Calculated properties

| Formula | Symmetry | Case | Method | Remark | Ballistic conductance relative to the clean film along the same crystal direction |
|---|---|---|---|---|---|
| Rh | No. 225 | substrate-free layer, 0.76 nm thick, parallel to the (100) plane, slab of 4 atomic layers, ordered O adlayer (6.9 atoms/nm²) on the top surface, 300 K, transport along [001] | PBEsol on rescaled r2SCAN geometries | not checked against measurements; for the clean film: functionals differ widely on its moments | 0.594 |